Computed values

formula; space group; system; theory; remark; substitution energy [eV]
ordered Mg0.75Cd0.125Zn0.125O; Cmmm; calcium on the magnesium site (site 2 of 2), substituted fraction x = 1/12; r2SCAN; doubtful; 0.26
wolframite InNbO4; -; nickel on the indium site, substituted fraction x = 1/4; r2SCAN+rVV10; doubtful: it includes the strain energy of another functional's geometry; 3.42
Ag3AsO4; P-43n; sodium on the arsenic site, substituted fraction x = 1/4; PBEsol; -; 4.02
rock-salt TaC; Fm-3m; Pt substituting for Ta, 1 in 16; HSE06; -; 5.83